Calculated properties

crystal & system & functional & remark & nuclear quadrupole coupling constant C_Q of ⁶⁷Zn [MHz] & asymmetry parameter η of the electric field gradient tensor \\
\hline
low-density amorphous structure of InGaZnO$_{4}$ at 5.24 grams per cubic centimetre & Zn atom (bonded to 4 O at 1.94 to 2.05 Å), quenched, defect-free, sample ID 3 & DFT-r2SCAN & such values missed their lab check; a learned potential made the glass & 29.8 & 0.48 \\